Computed values

* trigonal Sc3CuZn3Si2 in P31m, gallium substitutional on silicon (Ga_Si), 1 in 6: r2SCAN+rVV10+SOC density of electronic states g(E) within roughly 0.4 eV on either side of the Fermi level 0.295 states/eV per atom
* monoclinic Zr4SiC2 in P2_1/m, neutral zirconium monovacancy (V_Zr) (16-fold site), 28-atom cell: HSE06 density of electronic states g(E) within roughly 0.4 eV on either side of the Fermi level 0.394 states/eV per atom
* hexagonal Y3InO in P6_3/mmc, lanthanum substitutional on yttrium (La_Y), 16.7% La: HSE06 density of electronic states g(E) within roughly 0.4 eV on either side of the Fermi level 0.708 states/eV per atom
* monoclinic Mg6ZnGa in C2/m, neutral gallium antisite on the zinc site (Ga_Zn), 32-atom cell: GGA-PBEsol density of electronic states g(E) within roughly 0.4 eV on either side of the Fermi level 0.403 states/eV per atom
* Sc2Hf2Co3 in R-3m: GGA-PBEsol density of electronic states g(E) within roughly 0.4 eV on either side of the Fermi level 0.650 states/eV per atom
* ScPd14Zn in P4/mmm, neutral Zn-on-Pd antisite (site 3 of 5), 32-atom cell: HSE06 density of electronic states g(E) within roughly 0.4 eV on either side of the Fermi level 0.653 states/eV per atom
* LaYBi in P4/nmm, neutral Y vacancy, 24-atom cell: vdW-DF3-opt1 density of electronic states g(E) within roughly 0.4 eV on either side of the Fermi level 1.165 states/eV per atom
* delafossite PtCoO2, tantalum substitutional on platinum (Ta_Pt), 1 in 7: optB88-vdW density of electronic states g(E) within roughly 0.4 eV on either side of the Fermi level 0.431 states/eV per atom